DFT results

Task: estimate the rev-vdW-DF2 result for the band of the umbrella of CH3 bonded to C (one mode per cell) at the reacting site after the step O-MoCl4* + BEt3 → O-MoEtCl3* + BEt2Cl (earlier: MoCl5 binds at O-H and loses Cl as HCl) on α-cristobalite SiO2(101) with a single-silanol density of 4.9 nm⁻² (cell area 1.6 nm²) (remark: not checked against measurements; the product may have lower forms).
Answer: infrared intensity (per cell, field normal to the surface) 8.5 km/mol